PBEsol (partly with r²SCAN force constants) + T-matrix and Boltzmann transport gives an As dopant on an In site (As_In) in IGZO (ZnInGaO4) [R3m] (ordered supercell, charge state 0, isotropic average) (remark: the same calculation in r2SCAN missed its lab check; the real, disordered material conducts heat much less well) a lattice thermal conductivity at 300 K (1e17 defects/cm³) of 23.2 W/(m K), a lattice thermal conductivity at 300 K (1e18 defects/cm³) of 23.1 W/(m K), a lattice thermal conductivity at 300 K (1e19 defects/cm³) of 22.5 W/(m K), a lattice thermal conductivity at 300 K (1e20 defects/cm³) of 19.2 W/(m K) and a lattice thermal conductivity at 300 K (1e21 defects/cm³) of 12.4 W/(m K).